First-principles data

Formula & Case & Theory & Remark & Result \\
\hline
surface reaction NH₃* + Cl* ⟶ NH₂* + HCl* on the Al/Ru-terminated RuAl(110) slab & - & harmonic transition-state theory on optB88-vdW//rev-vdW-DF2 & the same calculation in rev-vdW-DF2 missed its lab check on barriers & log10 of the forward reaction rate per site in s⁻¹ at unit coverages and 200 °C -2.9; log10 of the forward reaction rate per site in s⁻¹ at unit coverages and 300 °C -0.2; log10 of the forward reaction rate per site in s⁻¹ at unit coverages and 400 °C 1.7; log10 of the site-normalized backward rate constant in s⁻¹ at unit coverages, 300 °C 11.5 \\
reaction COOH* → CO* + OH* on Si/Ti-terminated C54-TiSi₂(131) (axes a < b < c) & - & harmonic transition-state theory on optB88-vdW//rev-vdW-DF2 & the same calculation in rev-vdW-DF2 missed its lab check on barriers & log10 k_fwd (s⁻¹) at 200 °C 9.5; log10 k_fwd (s⁻¹) at 300 °C 10.3; log10 k_fwd (s⁻¹) at 400 °C 10.8; log10 of the site-normalized backward rate constant in s⁻¹ at unit coverages, 300 °C -3.6 \\
bond scission of adsorbed CH₄ that gives CH₃* and H* on rhodium (100) & - & harmonic transition-state theory on r²SCAN+rVV10//rev-vdW-DF2 & the same calculation in rev-vdW-DF2 missed its lab check on barriers & log10 k_fwd (s⁻¹) at 200 °C 7.8; log10 k_fwd (s⁻¹) at 300 °C 8.3; log10 k_fwd (s⁻¹) at 400 °C 8.7; log10 of the site-normalized backward rate constant in s⁻¹ at unit coverages, 300 °C 7.5; reactive sticking coefficient at 300 °C (log10) -2.2 \\
reaction MoCl₄* → MoCl₃* + Cl* on Si-terminated tetragonal MoSi₂(112) precovered with 6.5 CH₃ per nm² & A = 1.24 nm² & harmonic transition-state theory on RPBE//rev-vdW-DF2 & the surface itself rearranges; the layer rearranges into a higher form than its reference, and a lower one may exist; the layer has a lower arrangement that the search missed; may include a further rebuilding of the surface; may be too fast, as any rise to the separated fragments isn't counted; the reactant is unbound in this method, so this means little & log10 k_fwd (s⁻¹) at 200 °C 8.1; log10 k_fwd (s⁻¹) at 300 °C 8.9; log10 k_fwd (s⁻¹) at 400 °C 9.5 \\
the reaction MoO2Br2* + Si* → MoO2Br* + SiBr* on Si-terminated Mo3Si(110) precovered with 8.9 Si per nm² & 1.35 nm² cell & harmonic transition-state theory on RPBE//rev-vdW-DF2 & the surface itself rearranges; only an estimate, as no saddle converged; may be too fast, as any rise to the separated fragments isn't counted & log10 of the forward reaction rate per site in s⁻¹ at unit coverages and 200 °C 11.5; log10 of the forward reaction rate per site in s⁻¹ at unit coverages and 300 °C 11.7; log10 of the forward reaction rate per site in s⁻¹ at unit coverages and 400 °C 11.8 \\
the reaction SiH2I2* → SiH2I* + I* on Co/Si-terminated CoSi(100) precovered with 1.9 (Cp) per nm² & 1.56 nm² cell & harmonic transition-state theory on rev-vdW-DF2 & this method missed its lab check on clean surfaces' barriers; it may split as it lands; the barrier may be too high, as the path starts above the reactants' lowest state & log10 k_fwd (s⁻¹) at 200 °C 5.6; log10 k_fwd (s⁻¹) at 300 °C 6.8; log10 k_fwd (s⁻¹) at 400 °C 7.6 \\
reaction Al(CH₃)Cl₂* → AlCl₂* + CH₃* on Al/Cu-terminated η2-CuAl(001) (axes b < c < a) & - & harmonic transition-state theory on rev-vdW-DF2 & this method missed its lab check on barriers & log10 k_fwd (s⁻¹) at 200 °C 5.8; log10 k_fwd (s⁻¹) at 300 °C 7.0; log10 k_fwd (s⁻¹) at 400 °C 7.8; log10 of the site-normalized backward rate constant in s⁻¹ at unit coverages, 300 °C 9.4; reactive sticking coefficient at 300 °C (log10) 0.0 \\
dissociation of adsorbed (CH₃)₃CNH₂ into CH₃C(CH₂)(CH₃)NH₂* and H* on Ru(0001) carrying 0.6 p-cymene per nm² & 1.59 nm² cell, cymene: p-cymene & harmonic transition-state theory on r²SCAN+rVV10//rev-vdW-DF2 & the same calculation in rev-vdW-DF2 missed its lab check on clean surfaces' barriers; may be too fast, as any rise to the separated fragments isn't counted & log10 k_fwd (s⁻¹) at 200 °C 6.5; log10 k_fwd (s⁻¹) at 300 °C 7.5; log10 k_fwd (s⁻¹) at 400 °C 8.2 \\